According to PBEsol, antipolar o-Hf₀.₅Zr₀.₅O₂ (Pbca) with Sn substituted at 6.25% of the cation sites (epitaxially strained to the (001) plane of the polar phase at -2% biaxial strain, in its own lowest-energy orientation, single Hf₁₅Zr₁₅Sn₂O₆₄ SQS) (remark: not checked against measurements) has a calculated Eg (counting any defect levels) of 3.70 eV. At the rev-vdW-DF2 with spin-orbit coupling level, a parallel bilayer of GaS in AbbA BccB stacking (at -4% biaxial strain, sites lettered from the bottom, anions in capitals) (remark: not checked against measurements) shows an atom-averaged electrostatic potential of the upper layer minus that of the lower layer of -17.6 mV. According to r2SCAN molecular dynamics, the recoil ejection of Cl from the surface of Si0.5Ge0.5(100)-(2×1), with one H on each dimer atom, then modified (added HCl: 2.4 per nm²) (kick along the outward normal to the Cl atom, which has 1 Cl-Si bond to the surface and is outermost, 1.22 nm² cell at 0 K, one trajectory after a recoil of 4.203 eV, the departing fragment being the kicked atoms with any ligands that hung on them, less any that have broken away) has an E⊥ of the departing fragment at 10.71 fs of 3.66 eV, an E⊥ of the departing fragment at 23.46 fs of 2.51 eV, an E⊥ of the departing fragment at 38.86 fs of 1.29 eV, an E⊥ of the departing fragment at 69.66 fs of 0.10 eV, an E⊥ of the departing fragment at 131.26 fs of 0.00 eV and an E⊥ of the departing fragment at 243.46 fs of 0.02 eV. At the RPBE//r2SCAN+rVV10 level, the Ag(111) surface carrying 1.2 adsorbed nitrogen atoms per nm², with no termination before adsorption (cell area 0.86 nm²) (remark: r2SCAN+rVV10 missed its lab check on level shifts) shows a Φ of 4.61 eV and a shift in work function (ΔΦ) caused by the surface modification of 0.35 eV. According to r²SCAN, the B_Si–Al_Si complex in orthorhombic N₂OSi₂ (Cmc2₁, #36) (most favourable atomic arrangement for each defect charge) (remark: the supercell may bias an open shell's anisotropy; not checked against measurements) has a slope of the defect formation energy versus biaxial strain in the (001) plane (tensile positive) for charge state 0 of 50 meV/% and a dE_f/dε (uniaxial stress ∥ [100], tensile ε > 0, q = 0) of 8 meV/%. According to r²SCAN, one impact of a neutral 50 eV Ar atom on fluorinated monoclinic HfO2(-111), with 18.3 F per nm², after adding 6.1 HF per nm² (normal incidence, aimed 0.1 Å from the highest Hf atom, on a line passing 1.11 Å from F 1.6 Å above the top and 1.72 Å from F 1.2 Å above the top, slab at 0 K, at the moment of greatest force on the projectile) (remark: not checked against measurements; one trajectory, not a mean) has a potential energy with respect to the substrate at rest and the projectile at infinite separation of 25.54 eV. According to ωB97X-D3(BJ), the gas-phase silylation reaction MoO₂F₂ + Si₂Cl₆ → MoO₂(SiCl₃)F + SiCl₃F has a Si-F distance (new bond, second product) of 1.58 Å, a Mayer bond index for the Si-F bond formed in the second product of 1.18 and a Hirshfeld charge on Si in the second product of 0.42 e. According to HSE06, interstitial Pd in Dy2O3 (Ia-3) (remark: a further charge may be stable; a lower state may be missing; this method missed its lab check) has a highest stable charge state of 4 e and a lowest thermodynamically stable charge state of -2 e. According to r2SCAN+rVV10, polar orthorhombic (Pca21) HfO2 with Al on 6.25% of the cation sites and W on 3.12% of the cation sites (stress-free, one quasi-random Hf29Al2WO64 cell, uniform polarization reversal with the polar and spacer layers swapping roles) has a saddle-point volume per cation site of 34.57 Å^3 and a calculated Eg (at the transition state) of 3.23 eV. At the HSE06 level, Ir_Al in alpha-Al₂O₃ (charge -2, spin 1, about C3 symmetry, nucleus: O with 3 Al at 1.77 to 1.89 Å and 1 Ir at 2.13 Å, 2.13 Å from the atom with the most spin, mean of 3 alike) (remark: this charge is never the stable one) shows a ¹⁷O hyperfine coupling (Axx + Ayy + Azz)/3 of -23.4 MHz, a ¹⁷O dipolar hyperfine coupling T (A∥ = a_iso + 2T) of -4.92 MHz, an electric quadrupole interaction constant eQV_zz/h of O-17 of 2.02 MHz, an EFG asymmetry parameter η of 0.46, a Voronoi spin population of the atom of 0.062 electrons and an atomic s spin population ρs (PAW sphere) of 0.005 electrons. According to PBEsol ΔSCF on HSE06 geometries, an O atom (bonded to 1 Si at 1.60 Å and 1 Hf at 1.93 Å with an angle of 130°; 2.8 Å from the defect's centre; 2.4 Å into the amorphous SiO2 from the SiO2/HfO2 interface nearest the channel's lower face) at interstitial H (charge -1; 2.0 Å into the amorphous SiO2 from the Si0.75Ge0.25/SiO2 interface at the channel's lower face) in a stack of HfO2/SiO2 on Si0.75Ge0.25(001) strained to Si (remark: atoms' shifts narrowly missed their lab check; one small model of the interface; the alloy is an ordered stand-in; atoms move off their sites) has an EB(O 1s) − mean EB(O 1s, interior of defect-free a-SiO₂ on the upper channel face) of -1.76 eV, an initial-state effect on the O 1s core-level shift relative to the mean O 1s line of pristine amorphous SiO₂ on the channel's upper face of -1.23 eV and a final-state effect on the O 1s core-level shift relative to the mean O 1s line of pristine amorphous SiO₂ on the channel's upper face of -0.53 eV. According to r2SCAN-D4/SMD//B3LYP-D4, Ge–N bond scission by HCl(aq) in the GeF₃-NH₂ cluster model of an oxidized Ge nitride surface (microsolvated by 3 additional H2O, c(preassociated etchant) = 1 mol/L, associative path) (remark: this method missed its lab check; the change with temperature is unreliable) has a log10 of the pseudo-first-order Eyring rate constant per bond in s⁻¹ at 80 °C and 1 mol/L preassociated etchant of 0.7. According to dielectric-dependent r2SCAN hybrid on r2SCAN geometries, Mn dopant on the Si lattice site at the Shockley partial with 30° between its line and Burgers vector in cubic Si (Fd3̄m, #227) (Burgers vector 1/6⟨112⟩, line along ⟨110⟩, glide plane (111), core structure: glide set, with its core atoms paired along the line, one defect per 15.4 Å of line) (remark: the same calculation in r2SCAN missed its lab check) has a defect–dislocation binding energy at midgap EF, q = -1 at the core and q = 0 in the bulk, positive for attraction of 1.05 eV. According to r2SCAN+rVV10//rev-vdW-DF2, SiH₃N(CH₃)₂ adsorbed on Si-terminated Mo₃Si(110) precovered with 8.9 Cl per nm² (A = 1.35 nm²) (remark: the same calculation in rev-vdW-DF2 missed its lab check on clean surfaces) has an adsorption energy, with more negative values meaning stronger binding of -0.52 eV. According to r2SCAN+rVV10, the reaction N-GaMe2* + N2H4 → N-GaMe(NHNH2)* + CH4 (co-reactant's ligand exchange; following N-H* + GaMe3 → N-GaMe2* + CH4; the grafted Ga is bonded to one N and one NH2 of the surface) on GaN(10-10), with one NH2 on each top Ga and one H on each top N (0.99 nm² cell) has a slab HOMO energy vs. vacuum before reaction of -5.17 eV, an E_LUMO − E_vac of the slab before reaction of -2.61 eV, a highest occupied level of the slab relative to the vacuum level after the reaction and removal of any gaseous product of -5.17 eV and a slab ε_LUMO referenced to the vacuum level (after the step, any evolved gas removed) of -2.60 eV. At the r²SCAN level, an O atom (bonded to 1 Ga and 3 Zn; 3.15 Å from the defect) (the lower in coupling of 2 such) at an O vacancy (charge 0; the missing O was bonded to 1 Ga and 3 Zn; nearest metals Zn at 1.4 Å, Zn at 1.8 Å, Zn at 1.8 Å, Ga at 3.2 Å and Zn at 3.2 Å) in amorphous GaZnO_x (Ga/Zn = 1/2) (remark: such values missed their lab check; a learned potential made the glass; includes a lasting rearrangement of the glass; the sign means little, as η is near 1) shows a C_Q(¹⁷O) of -2.79 MHz and an EFG asymmetry parameter η of 0.98. According to r²SCAN, C_N-doped cubic BN (F-43m) at 3.12% N-site occupancy (2.7×10^21 cm^-3) (periodic array of neutral dopants, at the undoped r2SCAN lattice, a competing form, site symmetry 3m) (remark: not checked against measurements) has an energy above the most stable configuration (-43m site symmetry) of -0.01 eV, a mean nearest-neighbour distance of carbon of 1.597 Å, a min. NN distance of C of 1.557 Å, a longest bond distance from C to its first coordination shell of 1.719 Å, an off-centre displacement of carbon of 0.08 Å and a mag. moment/dopant of 1 Bohr magnetons. At the r²SCAN level, zinc blende GaN co-doped with 4.17% Sr and 4.17% Ge on the cation sites (zero pressure, one Ga₄₄Sr₂Ge₂N₄₈ SQS) (remark: not checked against measurements) shows a unit-cell parameter a of 4.539 Å. According to r²SCAN, Ga on In's site next to interstitial O in bixbyite In2O3 (Ia-3) (charge +1, C1 symmetry, local vibrational mode: the only one, mainly a stretch of O-O) has a proportion of the vibrational mode's kinetic energy localised on the oxygen of the defect of 0.51, a modal KE fraction (O neighbor, 1.35 Å from defect O) of 0.48 and an angle of the mode eigenvector to a ⟨110⟩ axis at the defect's oxygen atom of 15 °. At the r²SCAN level, a Ga atom (bonded to 4 O; to 5 O without the defect; 3.23 Å from the defect) at two interstitial H from a split H2 (charge 0; as one H on metal and a hydroxyl; the metals nearest to either H are Zn at 1.6 Å, Ga at 2.5 Å, Zn at 2.5 Å, Ga at 3.2 Å and In at 3.7 Å) in low-density non-crystalline InGaZnO₄ (mass density 4.75 g/cm³) (remark: such values missed their lab check; a learned potential made the glass) shows a quadrupole interaction constant C_Q of the ⁷¹Ga nucleus of -27.4 MHz and an EFG asymmetry parameter η of 0.42. At the r²SCAN level, an ordered substitutional alloy with Te occupying 1/8 of the P sites in InP (F4̄3m, #216) (charge-neutral In₈P₇Te cell with F4̄3m symmetry, under [111] uniaxial tensile stress, remaining stresses zero) shows a lateral strain in the [11̄0] direction at 1% elongation of -0.3 %, a lateral strain in the [11̄0] direction at 2.5% elongation of -0.7 %, a lateral strain in the [11̄0] direction at 5% elongation of -1.3 %, a lateral strain in the [11̄0] direction at 7.5% elongation of -1.9 %, a lateral strain in the [11̄0] direction at 10% elongation of -2.3 % and a lateral strain in the [11̄0] direction at 12.5% elongation of -2.6 %. At the LAK on r2SCAN geometries level, a Ga atom (bonded to 5 O; 2.81 Å from the defect) at interstitial H (charge -1; as H on metal; nearest metals Ga at 1.7 Å, Ga at 1.9 Å, Ga at 2.8 Å, Ga at 3.2 Å and Ga at 3.3 Å) in am-Ga₂O₃ (remark: such values missed their lab check; a learned potential made the glass; usually not the lowest form at this charge) shows a quadrupole interaction constant C_Q of the ⁷¹Ga nucleus of 19.2 MHz. According to RPBE//rev-vdW-DF2, the reaction Ti(CH3)2Cp2* → Ti(CH2)(CH3)Cp2* + H* on Si-terminated C54-TiSi2(111) precovered with 17.6 Ti per nm² (A = 1.82 nm²) (remark: the program warned about an electronic state) has an apparent activation energy relative to the gas-phase reactant of -0.41 eV. According to RPBE ΔSCF on r2SCAN+rVV10 geometries, a Co atom (bonded to 4 C, and to 2 Ir of the surface) of intact adsorbed dicobalt hexacarbonyl tert-butylacetylene on pristine Ir(111) (0.63 nm⁻² coverage) (remark: not checked against measurements; partly dissociated, with a bond stretched by over 18%; at best metastable, as a reacted form is lower; less sure for a transition metal in a compound) has a core-level Co 2p3/2 binding-energy shift (relative to Co bonded to 5 C and Co in gaseous CCTBA, after adding the adsorbate-free surface's work function) of -2.52 eV.